Calculated properties

r2SCAN run on a-InGaZnO (In:Ga:Zn = 3:2:1), O atom (bonded to 3 In and 1 Ga; 3.96 Å from the defect) at an O vacancy holding one H (charge -1; as H on metal; the missing O was bonded to 3 In; nearest metals In at 1.9 Å, In at 2.0 Å, In at 2.4 Å, In at 3.0 Å and Ga at 3.5 Å) (remark: not checked against measurements; a learned potential made the glass; metals trap two of the electrons, and in HSE06 such forms are almost never as stable as charge +1; without the cell's charged background, about 0.2 eV higher per unit of positive charge; with the core hole its sign may differ) finished: O 1s XPS binding energy shift (initial-state approximation) referenced to the mean of all O sites in the defect-free film = -0.09 eV, initial-state O 1s core-level shift (CLS) from the same atom's binding energy in the pristine structure = 0.02 eV
RPBE ΔSCF on r²SCAN+rVV10 geometries run on Ir(111) (clean surface), C atom (in C2H5N; bonded to 2 H and N, and to Ir of the surface) of the adsorbed product of the step NMe2* → MeN=CH2* + H* (earlier: NMe2 is adsorbed alone), coverage = 0.98/nm2 (remark: not checked against measurements; the product may have lower forms) finished: core-level C 1s binding-energy shift (relative to C bonded to 3 H and N in gaseous HNMe2, after adding the adsorbate-free surface's work function) = -1.92 eV
RPBE//r²SCAN+rVV10 run on F-covered Nb(110) at a coverage of 3.3 F atoms/nm², starting from the clean surface, removal of one surface atom as Nb(g), 0.92 nm^2 surface supercell (remark: not checked against measurements; an upper bound) finished: energy required for removal at the least strongly held site found, any ligands being taken from the surface = 7.52 eV
ωB97M-V/SMD//B3LYP-D4 run on the fifth transition state in the aqueous cleavage of the Si-N bond of Si(CH3)(NH2)2-NHSiH3 (a cluster model of SiCN) by H2F3⁻, 3 further explicit waters, etchant at 1 mol/L, associative path; at this point: H transfer finished: Wiberg bond index (WBI) for the Si-N bond to the departing group = 0.40, IAO-derived charge of the silicon center = 1.73 e, IAO-derived partial atomic charge on the N being displaced = -0.95 e
PBEsol ΔSCF on r²SCAN+rVV10 geometries run on (0001)-oriented hexagonal La2O3 with a hydroxylated surface carrying 10.0 OH sites per nm², Al atom (in AlClHO; bonded to O and Cl, and to 2 O of the surface) of the adsorbed product of the step O-AlMeCl* + H2O → O-AlCl(OH)* + CH4 (earlier: AlMe2Cl monomer binds at O-H and loses Me as CH4), coverage = 0.83/nm2 (remark: not checked against measurements; one of several forms of this termination; the surface is metastable, as it has a lower form; the product may have lower forms; a little less sure, as it converged slowly) finished: Al 2p3/2 CLS (reference: Al bonded to 2 C and Cl in AlMe2Cl gas) = -3.09 eV
ωB97M-V//ωB97X-D3(BJ) run on post-reaction complex for the gas-phase ligand metathesis RuF5 + SiH(CH3)3 → RuHF4 + SiF(CH3)3, spin multiplicity 4 (remark: not checked against measurements) finished: H_rel (298 K, separated reactants as zero) = -282.1 kJ/mol
ωB97M-V/SMD//B3LYP-D4 run on H3O⁺-mediated In–O bond hydrolysis in In(OH)2(H2O)–OIn(OH)2(H2O) (In2O3 cluster model) in aqueous solution, hydrolysis reaction, 3 additional explicit waters, etchant concentration 1 mol/L (remark: this method missed its lab check; includes the metal's uptake of water; the metal may hold too few waters; forms with a further bridge, which can be much lower, were left out) finished: Gibbs free energy of the reactant complex relative to the separated reactants at 25 °C = -96.7 kJ/mol, free energy change from the separate reactants to the In-O bond-breaking transition state at 25 °C = -52.9 kJ/mol, G(product complex) − G(separated reactants) at 25 °C = -69.4 kJ/mol
transition-state theory on RPBE with r²SCAN+rVV10's prefactor run on lone Pt adatom at a step of Ag(100) whose edge runs along a close-packed row (remark: the same calculation in r2SCAN+rVV10 missed its lab check on barriers; the adatom is metastable, as it's lower once it enters or rearranges the surface) finished: step-edge diffusion hop rate per path along the lower side of the step at 25 °C = 13000 s⁻¹, step-edge diffusion hop rate per path along the lower side of the step at 100 °C = 600000 s⁻¹, step-edge diffusion hop rate per path along the lower side of the step at 250 °C = 4.9e+07 s⁻¹, step-edge diffusion hop rate per path along the lower side of the step at 400 °C = 5.5e+08 s⁻¹